First-principles data

Compound  Symmetry  Case  Theory  a [Å]  c [Å]  Mean distance between the dopant and its 6 nearest neighbours [Å]  Relative variation of the volume per atom [%]
Sc5InN6  P-3m1  Si substituting for N (site 3 of 3), 1 in 18  GGA-PBEsol  3.227  15.73  2.482  3.530